Calculated properties

Q: What does r2SCAN+rVV10 give for La5Sb4P [C2/m]?
A: The volume per atom is 33.3 Å^3/atom.

Q: What does r2SCAN+U give for AlF3Mn2O2 [Pca2_1, No. 29]?
A: The theoretical band gap E_g is 3.50 eV.

Q: What does DFT-r2SCAN give for Co3MoNi3 [P2_1/m, No. 11] (remark: the magnetic order is undecided)?
A: The max. atomic moment is 2.00 Bohr magnetons, the spontaneous magnetization is 0.82 T, the magnitude of the spin polarization at the Fermi level is 28 % and the energy gain of the FM state over the most stable alternative spin configuration is 0.0 meV per magnetic atom.

Q: What does r2SCAN+DMFT at 600 K, paramagnetic give for LaO24Sr7Ti2V6 [R-3m, No. 166] (double counting: following, bands: r2scan, kelvin: 600)?
A: The DMFT gap in the paramagnetic phase is 0.0 eV.

Q: What does DFT-r2SCAN give for Co3Ge7 [Im-3m, No. 229]?
A: The theoretical band gap E_g is 0.00 eV.

Q: What does r2SCAN+rVV10 give for MoO3 [P21/c]?
A: The magnetic moment is 0.00 μB/atom.

Q: What does r2SCAN+rVV10 give for Au2OSe4Zr [P1, No. 1]?
A: The volume per atom is 24.0 Å^3/atom.

Task: estimate the DFT-PBEsol result for CoPd14ScTi4 [P4/mmm, No. 123] (remark: the magnetic order is undecided).
Answer: magnetic moment 0.06 μB/atom

Q: What does r2SCAN+rVV10 give for Hg4Se7Th [C2, No. 5]?
A: The heat of formation is -0.56 eV/atom.

Q: What does r2SCAN+U give for CuFeO2F [P4/nmm]?
A: The theoretical direct gap E_g^dir is 1.34 eV.

Q: What does r2SCAN+U give for SrAcFeTaO6 [Pc]?
A: The incompressibility is 148 GPa.

Task: estimate the DFT-r2SCAN result for AlBiO3 [P2_12_12_1, No. 19].
Answer: crystal density 6.39 g/cm³, energy above the convex hull of competing phases 53 meV atom⁻¹ and atomisation energy per atom 5.13 eV/atom
When AlBiO3 (perovskite, R3c) is measured, the density is 8.201 g/cm³ (from unit-cell volume).

Q: What does r2SCAN+DMFT at 600 K with a fixed double counting give for Al7Co2Fe5 [P2/m, No. 10] (double counting: fixed, bands: r2scan, kelvin: 600)?
A: The proportion of states on the magnetic ions at the poorer edge of the DMFT band gap, defined as 0 if the gap is absent or set by a broad band is 0.00 %.

Q: What does DFT-r2SCAN give for AgCrIr2 [P4/mmm, No. 123]?
A: The max. atomic moment is 2.86 Bohr magnetons, the spontaneous magnetization is 0.16 T and the energy gain of the FM state over the most stable alternative spin configuration is -140 meV per magnetic atom.

Task: estimate the DFT-HSE06 result for Mg2O6RuTl [R3, No. 146].
Answer: magnetic moment 0.00 μB/atom

Q: What does DFT-r2SCAN give for a B2Ru2Sm(111) slab [Fddd, No. 70]?
A: The vacuum work function is 3.23 eV.